ordered RhSn0.75Si0.25 (Pm) by r2SCAN meta-GGA => unscreened plasma energy of the conduction electrons 4.81 eV, lowest principal unscreened plasma frequency 2.72 eV, lowest-energy plasmon 17.00 eV, opaque-surface solar absorptance α_sol 45 %, daylight transmittance of a 10 nm film 29 %, bandwidth of hyperbolic dispersion 0.00 eV
LiSc2MgHg4 (R-3m) by r2SCAN meta-GGA => unscreened plasma energy of the conduction electrons 5.13 eV, lowest principal unscreened plasma frequency 5.01 eV, lowest-energy plasmon 8.73 eV, −Re(ε)/Im(ε) at a wavelength of 633 nm 0.11, opaque-surface solar absorptance α_sol 38 %, daylight transmittance of a 10 nm film 32 %
YZrGa4 (Immm) by r2SCAN meta-GGA => unscreened plasma energy of the conduction electrons 3.88 eV, lowest principal unscreened plasma frequency 3.60 eV, lowest-energy plasmon 14.71 eV, opaque-surface solar absorptance α_sol 48 %, daylight transmittance of a 10 nm film 25 %, bandwidth of hyperbolic dispersion 0.00 eV
CaLa2Pt9 (R-3m) by r2SCAN meta-GGA => unscreened plasma energy of the conduction electrons 3.19 eV, lowest principal unscreened plasma frequency 2.36 eV, −Re(ε)/Im(ε) at a wavelength of 633 nm 0.22, opaque-surface solar absorptance α_sol 40 %, daylight transmittance of a 10 nm film 24 %, bandwidth of hyperbolic dispersion 0.00 eV